bare cubic TaN(100), distorted, surface Ta atom (bonded to 5 N, and to In of the adsorbate; 0.7 Å below the adsorbate-free surface's top heavy atom) beside reacted InCl3 (split into Cl2In (on Ta) and Cl (on Ta)), coverage 0.65 per nm²
functional: RPBE ΔSCF on r2SCAN+rVV10 geometries
remark: its lab check passed, but had no case like this; the thin slab distorts; the surface is metastable, as it has a lower form; the slab is probably too thin, so it may be 0.4 eV off; its calibration, in a metal, may not carry over; other products may be lower
Ta 4f7/2 BE (vs. EF, one-point calibration to experiment): 23.68 eV

bare Ta(110), surface Ta atom (bonded to 10 Ta, and to 2 F of the adsorbate; 0.1 Å above the adsorbate-free surface's top heavy atom; one of 3 alike) beside reacted SF6 (split into FS (on Ta) and 5 × F (on Ta)), coverage 0.81 per nm²
functional: r2SCAN ΔSCF on r2SCAN+rVV10 geometries
remark: its lab check passed, but had no case like this; other products may be lower
Ta 4f7/2 BE (vs. EF, one-point calibration to experiment): 22.38 eV
ΔEB(Ta 4f7/2) relative to the substrate line: 0.81 eV
Ta 4f7/2 XPS shift due to initial-state effects, measured from the substrate's own peak: 0.92 eV
final-state (screening) contribution to the Ta 4f7/2 binding energy shift from the substrate line: -0.11 eV